Ca4CuNi3Si8 (C2/m)
functional: HSE06
formation energy: -0.48 eV per atom

Ag7Al(100) slab (I4/mmm, tetragonal), film 4.0 angstroms in thickness
functional: HSE06
computed band gap: 0.00 eV

BaMg2As2(100) slab (I4/mmm, tetragonal), film 17.2 angstroms in thickness
functional: PBEsol
ionization potential: 3.77 eV

LaPd2Au (Pmma, orthorhombic)
functional: PBEsol+DMFT
remark: doubtful: differences from other cells or methods may come from unequal k-meshes, smearings or other settings
largest instantaneous moment of a d shell: 0.659 μB

Hf5Si3 (P63/mcm, hexagonal), Cu atom occupying a Si lattice site (CuSi), sublattice concentration 1/12
functional: PBEsol
remark: doubtful
substitution energy: 1.99 eV

K4BeAs2 (R-3m)
functional: HSE06
computed widest gap near the Fermi level: 1.557 eV
computed gap between filled and empty levels: 1.557 eV

TiV3C2P2 (P3m1), neutral V vacancy (site 2 of 3), 32-atom cell, from the pure elements
functional: r2SCAN+D3(BJ)
formation energy: 4.46 eV

Ba5V5O14 (P-3m1, trigonal), Br atom occupying an O lattice site (Br_O) (2-fold site), sublattice concentration 1/14
functional: r2SCAN+D3(BJ)-ATM
substitution energy: 2.96 eV

ZrSb (Cmcm, orthorhombic)
functional: HSEsol
density of states within about 0.4 eV of the Fermi level: 0.467 states/eV per atom

HfTi3Pd2 (P4mm, tetragonal)
functional: SevenNet-l3i5 (machine-learned potential)
lowest optical phonon at the zone centre (negative if imaginary): 68.14 cm⁻¹

Ca3RhSn3 (C2/m, monoclinic)
functional: PET-OMat-S (machine-learned potential)
volume: 27.3 Å³ per atom

NbW2MoS8 (Imm2), neutral S vacancy (site 3 of 4), 24-atom cell, from the pure elements
functional: HSE06+D3(BJ)
remark: doubtful: it includes the strain energy of another functional's geometry
formation energy: 4.30 eV

HfZrTa4Mo2C6 (Pm)
functional: PET-MAD-S 1.6 (machine-learned potential)
bulk modulus: 250 GPa

strontium selenite (SrSeO3) (Pnma, orthorhombic), (100) face, film 6.2 angstroms in thickness
functional: LDA
electron affinity: 1.45 eV

MnFe4B2P (Fmmm, orthorhombic)
functional: PBEsol
density of states within about 0.4 eV of the Fermi level: 0.870 states/eV per atom
spin polarisation near the Fermi level: -21.71 %
largest spin moment on one atom: 1.927 μB

In2Ga4P5As (P3m1)
functional: LDA
bulk modulus: 79 GPa

ScGeNbO6 (P42nm, tetragonal)
functional: r2SCAN+rVV10
formation energy: -2.85 eV per atom

Cd6HgTe7 (P1, triclinic), neutral interstitial H atom (H_i), 28-atom supercell, referenced to the pure elements
functional: r2SCAN
formation energy: 1.66 eV

sodium zirconium chloride (Na2ZrCl6) (R-3, rhombohedral)
functional: rVV10
formation energy: -2.04 eV per atom
lab value: Na2ZrCl6 (P-3m1): formation enthalpy = -1835 kJ/mol (298 K)

Ag2TlAsS4 (I222, orthorhombic)
functional: PBEsol
mean electron effective mass: 0.90 electron masses

tetragonal magnesium fluoride(100) slab, film 13.9 angstroms in thickness
functional: HSE06
mean distance to the nearest neighbour: 1.963 Å
distance between the film's outermost nuclei: 13.57 Å
shortest distance between two atoms: 1.899 Å

BaCaZnBi2 (Cmc21), (100) surface, 7.1 Å film
functional: r2SCAN+SOC
remark: doubtful: it includes the strain energy of another functional's geometry
surface energy: 0.63 J/m²

monoclinic Pt3Si
functional: HSE06
density of states within about 0.4 eV of the Fermi level: 0.199 states/eV per atom

Ba2Pd4InSn3 (P-4m2, tetragonal), neutral vacant Pd site (VPd) (site 2 of 3), calculated in a cell of 30 atoms
functional: r2SCAN
density of states within about 0.4 eV of the Fermi level: 0.572 states/eV per atom

antiperovskite Ca3SnO (Pm-3m), Se substituting for O, 1 in 7
functional: SCAN+rVV10
remark: doubtful: it includes the strain energy of another functional's geometry
substitution energy: 4.15 eV

YZr3 (P63/mmc, hexagonal)
functional: vdW-DF2
remark: doubtful: it includes the strain energy of another functional's geometry
formation energy: 0.05 eV per atom

MgSc6Ir5(001) slab (Immm, orthorhombic), film 6.9 angstroms in thickness
functional: HSE06
work function: 3.75 eV

WNiRu3 (Cm, monoclinic)
functional: PET-OMat-S (machine-learned potential)
shear modulus (Hill average): 125.7 GPa
Young's modulus (Hill average): 326.5 GPa
highest zone-centre vibration of the computed cell: 215.7 cm⁻¹
energy of mixing from WNi4 and WRu4 in the I4/m structure: 27.93 meV/atom
Poisson's ratio (Hill average): 0.298
longitudinal speed of sound in a polycrystal: 5.756 km/s

ZnSnSb2 (I-42d), Ge substituting for Sn, 1 in 10
functional: r2SCAN
lattice constant a: 6.288 Å
lattice constant c: 12.63 Å
mean distance from the doped site to its 4 nearest neighbours: 2.683 Å
change in volume per atom: -0.984 %

MgZn2HgTe4 (I-4, tetragonal)
functional: PBEsol
remark: doubtful
mean electronic relative permittivity: 9.296
long-wavelength refractive index (mean over directions): 3.049

Ta2VO6 (P42/mnm, tetragonal), S atom occupying an O lattice site (S_O) (site 2 of 2), sublattice concentration 1/24
functional: OFR2
remark: not the ground state; doubtful: it includes the strain energy of another functional's geometry
substitution energy: 4.37 eV

MgSn3 (I4/mmm, tetragonal), In atom occupying a Sn lattice site (InSn) (site 2 of 2), sublattice concentration 1/24
functional: MACE-MPA-0 (machine-learned potential)
substitution energy: -0.05 eV